Computed values

crystal	space group	system	theory	mean atomic volume [Å³/atom]
UNi2B2C	I4/mmm	+2.25% uniaxial strain along [110]	CHGNet 0.3.0 (machine-learned potential)	10.7